Relaxed structures from a DFT study of these cases:
- RuO4 adsorbed on a full inhibitor layer of octylphosphonic acid (bound by OctPO3H2 → PC8H18O3* + ½ H2; 5.0 per nm²) on bare TiN(100)
- the reaction [C8H17O3P]H* + RuO4 → [C8H17O3P]RuO3(OH)* at a full inhibitor layer of octylphosphonic acid (bound by OctPO3H2 → PC8H18O3* + ½ H2; 5.0 per nm²) on bare TiN(100)
- the reaction RuO4 → RuO3* + O* at a full inhibitor layer of octylphosphonic acid (bound by OctPO3H2 → PC8H18O3* + ½ H2; 5.0 per nm²) on bare TiN(100)
- RuO4 adsorbed on a full inhibitor layer of octylphosphonic acid (bound by OctPO3H2 → PC8H18O3* + ½ H2; 5.0 per nm²), less one molecule per cell, on bare TiN(100)

They can include metastable forms and reference structures, such as a clean host or a free molecule. Learned potentials proposed many of the starting structures, and made any amorphous part.

A slab (C72H162N80O31P9RuTi80), relaxed in r2SCAN+rVV10 with the first 80 atoms held:
435
Lattice="13.3585 0 0 0 13.3585 0 0 0 32.5" pbc="T T F"
N 0 0 6
N 6.679 0 6
Ti 4.676 0.668 6
Ti 11.355 0.668 6
N 2.672 1.336 6
N 9.351 1.336 6
Ti 0.668 2.004 6
Ti 7.347 2.004 6
N 5.343 2.672 6
N 12.023 2.672 6
Ti 3.34 3.34 6
Ti 10.019 3.34 6
N 1.336 4.008 6
N 8.015 4.008 6
Ti 6.011 4.676 6
Ti 12.691 4.676 6
N 4.008 5.343 6
N 10.687 5.343 6
Ti 2.004 6.011 6
Ti 8.683 6.011 6
N 0 6.679 6
N 6.679 6.679 6
Ti 4.676 7.347 6
Ti 11.355 7.347 6
N 2.672 8.015 6
N 9.351 8.015 6
Ti 0.668 8.683 6
Ti 7.347 8.683 6
N 5.343 9.351 6
N 12.023 9.351 6
Ti 3.34 10.019 6
Ti 10.019 10.019 6
N 1.336 10.687 6
N 8.015 10.687 6
Ti 6.011 11.355 6
Ti 12.691 11.355 6
N 4.008 12.023 6
N 10.687 12.023 6
Ti 2.004 12.691 6
Ti 8.683 12.691 6
Ti 0 0 8.112
Ti 6.679 0 8.112
N 4.676 0.668 8.112
N 11.355 0.668 8.112
Ti 2.672 1.336 8.112
Ti 9.351 1.336 8.112
N 0.668 2.004 8.112
N 7.347 2.004 8.112
Ti 5.343 2.672 8.112
Ti 12.023 2.672 8.112
N 3.34 3.34 8.112
N 10.019 3.34 8.112
Ti 1.336 4.008 8.112
Ti 8.015 4.008 8.112
N 6.011 4.676 8.112
N 12.691 4.676 8.112
Ti 4.008 5.343 8.112
Ti 10.687 5.343 8.112
N 2.004 6.011 8.112
N 8.683 6.011 8.112
Ti 0 6.679 8.112
Ti 6.679 6.679 8.112
N 4.676 7.347 8.112
N 11.355 7.347 8.112
Ti 2.672 8.015 8.112
Ti 9.351 8.015 8.112
N 0.668 8.683 8.112
N 7.347 8.683 8.112
Ti 5.343 9.351 8.112
Ti 12.023 9.351 8.112
N 3.34 10.019 8.112
N 10.019 10.019 8.112
Ti 1.336 10.687 8.112
Ti 8.015 10.687 8.112
N 6.011 11.355 8.112
N 12.691 11.355 8.112
Ti 4.008 12.023 8.112
Ti 10.687 12.023 8.112
N 2.004 12.691 8.112
N 8.683 12.691 8.112
Ti 4.673 0.67 10.222
Ti 11.355 0.671 10.22
Ti 0.662 2.01 10.234
Ti 7.343 2.003 10.215
Ti 3.345 3.34 10.226
Ti 10.018 3.345 10.222
Ti 6.016 4.702 10.239
Ti 12.692 4.677 10.228
Ti 1.994 6.02 10.241
Ti 8.668 6.02 10.229
N 6.683 6.68 10.24
Ti 4.698 7.339 10.239
Ti 11.362 7.339 10.213
N 9.35 8.013 10.232
Ti 0.668 8.67 10.223
Ti 7.337 8.662 10.219
Ti 3.336 10.012 10.225
Ti 10.018 10.015 10.206
Ti 6.013 11.345 10.213
Ti 12.692 11.359 10.222
Ti 2.007 12.687 10.22
Ti 8.682 12.7 10.216
N 0.002 0.002 10.252
N 2.668 1.337 10.252
N 9.351 1.339 10.259
N 5.344 2.679 10.263
N 12.02 2.674 10.268
N 1.337 4.011 10.257
N 8.011 4.009 10.262
N 4.004 5.346 10.266
N 10.683 5.342 10.262
N 13.356 6.675 10.278
N 2.678 8.011 10.269
N 5.341 9.348 10.262
N 12.027 9.352 10.252
N 1.335 10.682 10.256
N 8.015 10.685 10.252
N 4.009 12.02 10.254
N 10.687 12.024 10.254
N 6.676 13.357 10.254
N 10.037 10.023 12.241
N 4.668 0.683 12.297
N 11.364 0.652 12.277
Ti 2.673 1.332 12.348
N 0.656 2.016 12.319
N 7.348 1.98 12.266
N 3.347 3.326 12.289
N 10.002 3.357 12.281
N 5.999 4.703 12.304
N 12.697 4.664 12.299
N 1.981 6.03 12.323
N 8.69 5.985 12.276
N 4.7 7.331 12.291
N 11.363 7.357 12.258
N 0.676 8.66 12.288
N 7.33 8.709 12.266
N 3.332 10.034 12.289
N 6.025 11.336 12.268
N 12.687 11.373 12.299
N 2.013 12.67 12.283
N 8.67 12.709 12.279
Ti 0.002 0.001 12.351
Ti 6.679 0.006 12.362
Ti 9.345 1.327 12.404
Ti 5.323 2.657 12.403
Ti 12.021 2.671 12.423
Ti 1.333 4.006 12.357
Ti 8.004 4.003 12.4
Ti 4.02 5.349 12.369
Ti 10.682 5.328 12.433
Ti 2.658 8.008 12.41
Ti 9.394 8.049 12.426
Ti 5.352 9.352 12.414
Ti 12.034 9.36 12.38
Ti 1.341 10.689 12.36
Ti 7.996 10.681 12.385
Ti 4.005 12.017 12.375
Ti 10.689 12.02 12.388
Ti 13.328 6.685 12.453
Ti 6.722 6.709 12.711
O 9.291 8.02 14.203
O 9.546 1.386 14.349
O 7.791 3.816 14.337
O 10.854 5.412 14.339
O 2.928 8.082 14.349
O 12.226 9.43 14.336
O 8.205 10.724 14.316
O 4.237 12.087 14.339
O 0.226 0.035 14.402
O 2.502 1.195 14.407
O 11.768 2.572 14.386
O 5.513 2.748 14.355
O 1.532 4.044 14.396
O 3.771 5.272 14.427
O 7.023 6.796 14.435
O 5.172 9.279 14.384
O 1.169 10.521 14.415
O 10.463 11.903 14.351
O 6.506 13.247 14.418
O 13.006 6.662 14.527
P 1.276 0.783 15.233
P 10.607 2.05 15.24
H 0.767 2.852 15.249
P 6.577 3.467 15.198
P 2.543 4.842 15.239
P 3.976 8.799 15.206
P 13.272 10.098 15.209
P 9.274 11.409 15.172
H 12.803 12.165 15.247
P 5.267 12.792 15.212
H 3.872 1.046 15.273
H 5.202 5.106 15.258
H 0.988 6.359 15.3
H 2.52 10.352 15.295
H 7.895 13.031 15.313
P 11.742 6.195 15.352
Ru 8.648 6.955 15.545
H 9.544 4.003 15.779
O 5.912 4.731 15.837
O 4.562 0.664 15.883
O 0.655 2.073 15.86
O 1.787 6.062 15.85
O 3.236 10.004 15.897
O 12.685 11.398 15.865
O 8.575 12.611 15.905
O 9.955 3.151 16.11
O 10.918 7.254 16.06
H 10.378 9.543 16.087
H 11.835 0.232 16.151
H 13.053 4.382 16.225
O 8.924 5.382 16.177
H 5.32 7.165 16.237
H 7.812 1.812 16.33
H 3.775 3.141 16.295
H 1.029 8.331 16.271
H 6.45 11.055 16.281
H 2.44 12.408 16.3
C 9.709 10.308 16.493
C 11.116 0.938 16.556
C 7.025 2.507 16.632
C 12.317 5.071 16.64
C 4.498 7.797 16.584
C 0.295 9.064 16.614
C 5.728 11.802 16.623
C 3.04 3.866 16.656
H 8.751 9.808 16.669
C 1.716 13.148 16.654
H 10.213 0.365 16.779
H 3.638 7.163 16.812
H 12.728 8.514 16.819
H 6.136 1.915 16.862
H 2.15 3.3 16.937
H 11.435 4.479 16.885
O 7.728 7.899 16.895
H 4.815 11.259 16.881
H 0.818 12.589 16.923
H 3.121 1.116 17.64
H 12.539 2.161 17.639
H 8.245 4.017 17.598
H 4.461 5.171 17.644
H 8.374 8.116 17.584
H 5.811 9.163 17.606
H 1.682 10.38 17.629
H 11.187 11.38 17.646
H 7.103 13.184 17.581
H 0.348 6.349 17.712
C 11.633 1.589 17.842
C 4.924 8.571 17.833
C 10.224 10.894 17.803
C 6.231 12.582 17.84
C 2.238 0.526 17.886
C 7.447 3.323 17.855
C 3.562 4.605 17.888
C 12.826 5.738 17.919
C 0.797 9.787 17.865
H 4.13 9.265 18.132
H 1.473 1.224 18.242
H 10.889 2.3 18.211
H 6.607 3.94 18.186
H 2.807 5.32 18.232
H 0.03 10.485 18.218
H 9.534 11.665 18.165
H 5.452 13.278 18.171
H 12.05 6.411 18.299
H 10.983 8.987 18.464
H 12.602 13.145 18.544
H 8.653 1.712 18.614
H 4.594 2.87 18.632
H 0.554 3.997 18.586
H 5.964 6.881 18.646
H 1.86 8.064 18.594
H 7.312 10.899 18.627
H 3.295 12.152 18.604
C 11.91 0.551 18.926
C 10.37 9.806 18.863
C 7.907 2.426 18.991
C 3.88 3.618 19.006
C 13.179 4.71 18.991
C 5.234 7.626 18.986
C 1.142 8.804 18.977
C 6.597 11.651 18.986
C 2.584 12.895 18.992
H 9.382 9.37 19.08
H 10.981 0.017 19.165
H 12.289 4.116 19.233
H 2.973 3.061 19.271
H 4.325 7.074 19.256
H 0.246 8.237 19.255
H 5.708 11.092 19.301
H 1.685 12.331 19.269
H 7.067 1.819 19.353
H 9.398 3.752 19.784
H 2.652 9.994 19.945
H 11.961 10.757 19.948
H 8.117 12.89 19.873
H 4.094 0.726 19.959
H 0.07 1.663 19.973
H 5.352 4.848 19.977
H 1.276 5.915 20.019
H 6.704 8.858 19.957
C 8.509 3.215 20.144
C 3.172 0.196 20.23
C 12.485 1.153 20.201
C 4.455 4.281 20.25
C 5.774 8.338 20.218
C 1.725 9.474 20.214
C 10.976 10.322 20.16
C 7.193 12.383 20.18
C 0.379 5.333 20.263
H 7.8 3.989 20.467
H 5.068 9.122 20.528
H 10.363 11.148 20.545
H 6.507 13.179 20.5
H 2.48 0.967 20.593
H 11.808 1.934 20.571
H 3.736 5.019 20.631
H 1.034 10.253 20.565
H 13.012 6.054 20.663
H 11.708 8.417 20.843
H 1.44 3.586 20.945
H 13.356 12.677 20.92
H 9.527 1.52 20.989
H 5.507 2.548 20.969
H 2.686 7.715 20.995
H 8.122 10.639 21.03
H 4.137 11.785 20.983
H 6.728 6.615 21.079
C 11.121 9.257 21.238
C 12.716 0.126 21.303
C 8.88 2.34 21.33
C 0.722 4.315 21.345
C 1.999 8.497 21.349
C 4.797 3.293 21.356
C 6.03 7.403 21.391
C 7.482 11.468 21.361
C 3.463 12.569 21.353
H 10.132 8.846 21.484
H 3.897 2.732 21.633
H 13.183 3.739 21.603
H 1.068 7.98 21.615
H 2.534 12.057 21.632
H 11.761 13.009 21.564
H 7.974 1.859 21.72
H 5.098 6.889 21.654
H 6.546 11.004 21.695
H 10.515 3.523 22.076
H 9.106 12.599 22.21
H 5.022 0.339 22.316
H 0.951 1.175 22.302
H 6.318 4.466 22.325
H 2.188 5.53 22.349
H 3.528 9.649 22.335
H 12.771 10.191 22.253
H 7.536 8.59 22.369
C 9.577 3.093 22.454
C 11.782 9.786 22.503
C 8.145 12.175 22.534
C 13.349 0.711 22.558
C 5.389 3.949 22.596
C 1.299 4.942 22.607
C 6.586 8.103 22.624
C 2.586 9.149 22.593
C 4.076 13.213 22.588
H 8.958 3.946 22.763
H 7.531 13.033 22.839
H 3.42 0.662 22.941
H 12.718 1.525 22.937
H 5.905 8.912 22.922
H 1.911 9.944 22.939
H 11.202 10.635 22.887
H 4.706 4.73 22.954
H 0.577 5.659 23.02
H 12.526 7.902 23.219
H 10.436 1.334 23.337
H 6.307 2.159 23.348
H 2.383 3.206 23.263
H 0.837 12.232 23.281
H 3.504 7.375 23.376
H 8.939 10.383 23.409
H 4.946 11.407 23.357
H 7.456 6.344 23.492
C 11.931 8.742 23.601
C 9.873 2.217 23.664
C 5.668 2.967 23.725
C 1.665 3.924 23.68
C 2.829 8.165 23.729
C 8.371 11.264 23.732
C 4.319 12.229 23.724
C 0.205 13.043 23.662
C 6.801 7.166 23.804
H 10.945 8.328 23.844
H 0.777 3.339 23.942
H 12.603 12.579 23.916
H 4.729 2.489 24.026
H 1.887 7.664 23.98
H 3.365 11.772 24.013
H 8.928 1.835 24.069
H 5.845 6.701 24.072
H 7.404 10.883 24.08
H 11.602 3.316 24.371
H 0.209 9.718 24.635
H 10.08 12.312 24.559
H 1.8 0.74 24.685
H 7.289 4.056 24.67
H 3.152 5.13 24.702
H 5.94 13.303 24.687
C 10.645 2.948 24.752
H 8.369 8.293 24.792
H 4.365 9.302 24.756
C 0.834 0.281 24.914
C 6.328 3.609 24.937
C 2.249 4.559 24.934
C 12.58 9.305 24.858
C 9.098 11.951 24.879
C 4.974 12.86 24.944
C 7.395 7.855 25.024
C 3.413 8.813 24.976
H 10.084 3.813 25.116
H 8.534 12.816 25.239
H 0.195 1.059 25.339
H 11.975 10.112 25.279
H 4.35 0.297 25.36
H 5.701 4.404 25.351
H 1.536 5.249 25.393
H 6.747 8.664 25.373
H 2.739 9.576 25.375
H 10.851 2.301 25.607
H 12.704 8.542 25.629
H 6.507 2.879 25.729
H 2.513 3.807 25.681
H 9.248 11.275 25.723
H 5.144 12.124 25.733
H 0.998 12.883 25.684
H 3.59 8.078 25.765
H 7.53 7.157 25.852

A slab (C72H162N80O31P9RuTi80, net moment 1 μB), relaxed in r2SCAN+rVV10 with the first 80 atoms held:
435
Lattice="13.3585 0 0 0 13.3585 0 0 0 32.5" pbc="T T F"
N 0 0 6
N 6.679 0 6
Ti 4.676 0.668 6
Ti 11.355 0.668 6
N 2.672 1.336 6
N 9.351 1.336 6
Ti 0.668 2.004 6
Ti 7.347 2.004 6
N 5.343 2.672 6
N 12.023 2.672 6
Ti 3.34 3.34 6
Ti 10.019 3.34 6
N 1.336 4.008 6
N 8.015 4.008 6
Ti 6.011 4.676 6
Ti 12.691 4.676 6
N 4.008 5.343 6
N 10.687 5.343 6
Ti 2.004 6.011 6
Ti 8.683 6.011 6
N 0 6.679 6
N 6.679 6.679 6
Ti 4.676 7.347 6
Ti 11.355 7.347 6
N 2.672 8.015 6
N 9.351 8.015 6
Ti 0.668 8.683 6
Ti 7.347 8.683 6
N 5.343 9.351 6
N 12.023 9.351 6
Ti 3.34 10.019 6
Ti 10.019 10.019 6
N 1.336 10.687 6
N 8.015 10.687 6
Ti 6.011 11.355 6
Ti 12.691 11.355 6
N 4.008 12.023 6
N 10.687 12.023 6
Ti 2.004 12.691 6
Ti 8.683 12.691 6
Ti 0 0 8.112
Ti 6.679 0 8.112
N 4.676 0.668 8.112
N 11.355 0.668 8.112
Ti 2.672 1.336 8.112
Ti 9.351 1.336 8.112
N 0.668 2.004 8.112
N 7.347 2.004 8.112
Ti 5.343 2.672 8.112
Ti 12.023 2.672 8.112
N 3.34 3.34 8.112
N 10.019 3.34 8.112
Ti 1.336 4.008 8.112
Ti 8.015 4.008 8.112
N 6.011 4.676 8.112
N 12.691 4.676 8.112
Ti 4.008 5.343 8.112
Ti 10.687 5.343 8.112
N 2.004 6.011 8.112
N 8.683 6.011 8.112
Ti 0 6.679 8.112
Ti 6.679 6.679 8.112
N 4.676 7.347 8.112
N 11.355 7.347 8.112
Ti 2.672 8.015 8.112
Ti 9.351 8.015 8.112
N 0.668 8.683 8.112
N 7.347 8.683 8.112
Ti 5.343 9.351 8.112
Ti 12.023 9.351 8.112
N 3.34 10.019 8.112
N 10.019 10.019 8.112
Ti 1.336 10.687 8.112
Ti 8.015 10.687 8.112
N 6.011 11.355 8.112
N 12.691 11.355 8.112
Ti 4.008 12.023 8.112
Ti 10.687 12.023 8.112
N 2.004 12.691 8.112
N 8.683 12.691 8.112
Ti 4.672 0.67 10.221
Ti 11.355 0.671 10.22
Ti 0.662 2.01 10.234
Ti 7.342 2.003 10.216
Ti 3.345 3.341 10.228
Ti 10.017 3.344 10.223
Ti 6.016 4.704 10.24
Ti 12.692 4.675 10.23
Ti 1.995 6.02 10.244
Ti 8.664 6.02 10.226
N 6.682 6.68 10.237
Ti 4.7 7.337 10.241
Ti 11.363 7.339 10.211
N 9.35 8.014 10.229
Ti 0.668 8.672 10.225
Ti 7.334 8.663 10.215
Ti 3.336 10.011 10.226
Ti 10.018 10.015 10.206
Ti 6.013 11.345 10.214
Ti 12.692 11.358 10.222
Ti 2.007 12.686 10.22
Ti 8.682 12.698 10.217
N 0.002 0.002 10.252
N 2.668 1.337 10.252
N 9.35 1.338 10.257
N 5.344 2.68 10.263
N 12.02 2.674 10.267
N 1.337 4.011 10.257
N 8.011 4.009 10.261
N 4.004 5.346 10.266
N 10.682 5.343 10.261
N 13.357 6.675 10.279
N 2.678 8.011 10.27
N 5.341 9.348 10.261
N 12.027 9.352 10.251
N 1.336 10.682 10.256
N 8.015 10.684 10.254
N 4.009 12.02 10.254
N 10.687 12.024 10.253
N 6.675 13.356 10.254
N 10.037 10.02 12.242
N 4.667 0.682 12.297
N 11.364 0.652 12.276
Ti 2.672 1.332 12.348
N 0.656 2.015 12.318
N 7.347 1.978 12.264
N 3.346 3.326 12.291
N 10.002 3.355 12.282
N 6.002 4.708 12.309
N 12.694 4.665 12.307
N 1.981 6.03 12.326
N 8.686 5.995 12.286
N 4.703 7.33 12.295
N 11.361 7.356 12.257
N 0.676 8.661 12.292
N 7.332 8.701 12.266
N 3.332 10.033 12.29
N 6.026 11.335 12.269
N 12.687 11.372 12.3
N 2.013 12.67 12.284
N 8.67 12.707 12.279
Ti 0.003 0 12.35
Ti 6.679 0.003 12.36
Ti 9.345 1.328 12.398
Ti 5.321 2.654 12.4
Ti 12.022 2.671 12.418
Ti 1.332 4.008 12.356
Ti 8 4.005 12.392
Ti 10.685 5.327 12.411
Ti 4.022 5.351 12.368
Ti 13.324 6.686 12.434
Ti 2.657 8.007 12.41
Ti 9.388 8.039 12.393
Ti 5.352 9.351 12.407
Ti 12.031 9.359 12.378
Ti 1.341 10.686 12.361
Ti 8 10.679 12.39
Ti 4.003 12.018 12.374
Ti 10.69 12.02 12.383
Ti 6.728 6.715 12.743
O 9.341 8.086 14.204
O 9.553 1.379 14.349
O 7.787 3.792 14.332
O 10.826 5.41 14.347
O 12.221 9.43 14.34
O 8.211 10.732 14.323
O 4.235 12.085 14.341
O 0.226 0.036 14.405
O 2.502 1.196 14.409
O 11.777 2.566 14.388
O 5.503 2.736 14.354
O 1.524 4.048 14.401
O 3.765 5.273 14.433
O 2.933 8.08 14.351
O 5.175 9.285 14.382
O 1.17 10.516 14.42
O 10.467 11.917 14.35
O 6.502 13.249 14.418
O 7.039 6.816 14.458
O 12.974 6.675 14.559
P 1.276 0.783 15.234
P 10.617 2.037 15.235
H 0.768 2.852 15.25
P 6.57 3.455 15.192
P 2.535 4.845 15.242
P 3.984 8.795 15.203
P 13.27 10.098 15.209
P 9.277 11.43 15.173
H 12.807 12.166 15.248
P 5.265 12.791 15.212
H 3.872 1.045 15.277
H 5.182 5.085 15.251
H 0.976 6.361 15.313
H 2.526 10.342 15.309
H 7.884 13.041 15.306
P 11.723 6.174 15.357
Ru 8.745 6.97 15.517
H 9.539 3.958 15.714
O 5.906 4.724 15.825
O 4.559 0.661 15.887
O 0.657 2.074 15.863
O 1.779 6.066 15.855
O 3.242 9.992 15.908
O 12.686 11.399 15.866
O 8.571 12.632 15.898
O 9.962 3.148 16.101
O 8.82 5.366 16.095
O 10.85 7.204 16.093
H 10.392 9.585 16.103
H 11.84 0.227 16.168
H 13.039 4.379 16.239
H 5.327 7.141 16.196
H 7.806 1.805 16.33
H 3.763 3.141 16.297
H 1.021 8.328 16.271
H 6.458 11.059 16.278
H 2.442 12.41 16.301
C 9.717 10.346 16.506
C 11.12 0.938 16.564
C 7.022 2.502 16.632
C 4.527 7.786 16.568
C 0.29 9.064 16.616
C 5.731 11.801 16.622
C 3.032 3.871 16.66
C 12.301 5.066 16.655
H 8.764 9.842 16.689
C 1.716 13.149 16.655
H 10.216 0.369 16.789
H 3.664 7.166 16.823
H 12.723 8.518 16.828
H 6.133 1.913 16.868
H 2.141 3.308 16.945
H 11.424 4.468 16.908
O 7.919 7.896 16.929
H 4.822 11.252 16.88
H 0.819 12.589 16.925
H 3.119 1.119 17.64
H 12.539 2.174 17.638
H 8.255 4.005 17.592
H 4.465 5.168 17.639
H 8.605 8.054 17.596
H 5.898 9.125 17.553
H 1.679 10.386 17.619
H 7.1 13.188 17.58
H 0.335 6.354 17.711
H 11.195 11.424 17.654
C 11.635 1.6 17.845
C 5.002 8.555 17.803
C 10.232 10.939 17.812
C 6.231 12.582 17.839
C 2.238 0.527 17.887
C 7.45 3.32 17.851
C 3.564 4.608 17.888
C 12.816 5.742 17.927
C 0.8 9.787 17.864
H 4.231 9.269 18.117
H 1.472 1.224 18.244
H 10.888 2.311 18.211
H 6.615 3.947 18.179
H 2.814 5.329 18.234
H 0.033 10.479 18.226
H 9.541 11.71 18.171
H 5.45 13.274 18.172
H 12.042 6.415 18.311
H 10.988 9.032 18.476
H 8.647 1.708 18.617
H 4.592 2.872 18.633
H 0.552 4.007 18.594
H 6.039 6.859 18.61
H 1.881 8.067 18.574
H 7.323 10.904 18.625
H 3.298 12.156 18.604
H 12.61 13.164 18.556
C 11.917 0.569 18.935
C 10.378 9.853 18.876
C 7.903 2.425 18.991
C 3.882 3.622 19.007
C 13.178 4.718 19.001
C 5.314 7.608 18.954
C 1.165 8.803 18.969
C 6.603 11.652 18.985
C 2.587 12.898 18.993
H 9.389 9.422 19.098
H 10.99 0.035 19.178
H 12.291 4.123 19.25
H 4.403 7.062 19.228
H 2.974 3.067 19.274
H 0.275 8.232 19.258
H 5.718 11.087 19.299
H 1.689 12.332 19.271
H 7.06 1.824 19.354
H 9.394 3.753 19.781
H 6.791 8.838 19.92
H 2.686 9.993 19.919
H 8.115 12.9 19.872
H 4.095 0.733 19.957
H 0.077 1.688 19.976
H 5.359 4.848 19.974
H 1.28 5.926 20.019
H 11.976 10.801 19.953
C 8.506 3.216 20.142
C 3.176 0.2 20.23
C 12.492 1.177 20.207
C 4.459 4.285 20.249
C 5.861 8.319 20.184
C 1.762 9.472 20.199
C 10.993 10.365 20.17
C 7.195 12.386 20.18
C 0.384 5.346 20.269
H 7.797 3.989 20.466
H 5.156 9.102 20.496
H 6.504 13.177 20.502
H 2.482 0.969 20.595
H 11.815 1.958 20.576
H 3.744 5.028 20.629
H 1.075 10.25 20.56
H 10.382 11.189 20.563
H 13.019 6.07 20.669
H 11.727 8.454 20.836
H 0.009 12.704 20.928
H 9.532 1.526 20.988
H 5.508 2.552 20.973
H 1.445 3.601 20.953
H 6.817 6.596 21.046
H 2.734 7.713 20.967
H 8.139 10.649 21.025
H 4.148 11.793 20.98
C 11.145 9.294 21.241
C 12.728 0.153 21.311
C 8.881 2.343 21.329
C 2.051 8.494 21.33
C 4.799 3.298 21.357
C 0.728 4.331 21.353
C 6.117 7.383 21.357
C 7.492 11.472 21.358
C 3.471 12.574 21.352
H 10.157 8.883 21.493
H 3.898 2.739 21.634
H 13.189 3.757 21.615
H 5.184 6.867 21.617
H 1.123 7.976 21.605
H 2.545 12.058 21.632
H 11.773 13.036 21.574
H 7.976 1.858 21.718
H 6.561 10.999 21.692
H 10.509 3.535 22.076
H 12.808 10.213 22.248
H 9.108 12.615 22.207
H 5.028 0.349 22.313
H 0.964 1.204 22.307
H 6.317 4.475 22.326
H 2.198 5.548 22.349
H 7.614 8.577 22.34
H 3.588 9.646 22.302
C 9.573 3.099 22.453
C 11.818 9.812 22.504
C 8.152 12.181 22.532
C 0.003 0.74 22.564
C 5.39 3.956 22.597
C 1.309 4.961 22.612
C 6.667 8.084 22.592
C 2.65 9.145 22.569
C 4.084 13.22 22.587
H 8.948 3.948 22.762
H 7.531 13.032 22.842
H 3.425 0.665 22.941
H 12.731 1.555 22.943
H 5.981 8.889 22.889
H 1.978 9.939 22.922
H 11.246 10.663 22.897
H 4.705 4.735 22.956
H 0.588 5.68 23.024
H 12.551 7.917 23.201
H 10.442 1.345 23.336
H 6.313 2.168 23.349
H 2.395 3.229 23.27
H 3.579 7.372 23.341
H 0.847 12.26 23.287
H 8.967 10.394 23.397
H 4.962 11.417 23.353
H 7.545 6.328 23.459
C 11.97 8.761 23.594
C 9.873 2.224 23.663
C 5.671 2.974 23.726
C 1.676 3.946 23.687
C 2.904 8.158 23.701
C 8.39 11.267 23.725
C 4.331 12.235 23.722
C 0.218 13.073 23.669
C 6.883 7.145 23.771
H 10.982 8.356 23.846
H 12.615 12.611 23.925
H 4.733 2.493 24.026
H 0.789 3.361 23.95
H 5.93 6.674 24.035
H 1.965 7.655 23.956
H 3.38 11.773 24.009
H 8.93 1.836 24.067
H 7.428 10.875 24.075
H 11.595 3.332 24.374
H 0.272 9.709 24.616
H 10.092 12.327 24.553
H 1.818 0.766 24.689
H 7.286 4.069 24.674
H 3.161 5.158 24.706
H 4.442 9.3 24.72
H 5.948 13.313 24.687
C 10.639 2.959 24.753
H 8.441 8.281 24.767
C 12.638 9.311 24.847
C 0.851 0.311 24.919
C 6.327 3.618 24.94
C 2.26 4.585 24.94
C 3.494 8.805 24.946
C 9.114 11.956 24.873
C 4.984 12.867 24.943
C 7.469 7.836 24.994
H 10.073 3.821 25.116
H 8.543 12.814 25.239
H 0.215 1.092 25.344
H 6.815 8.639 25.343
H 12.05 10.127 25.275
H 4.356 0.302 25.358
H 5.696 4.408 25.355
H 1.545 5.273 25.398
H 2.819 9.563 25.353
H 10.847 2.313 25.608
H 12.757 8.544 25.614
H 6.509 2.887 25.73
H 2.527 3.834 25.686
H 3.68 8.068 25.73
H 9.272 11.277 25.714
H 5.155 12.131 25.731
H 1.013 12.913 25.69
H 7.606 7.136 25.821
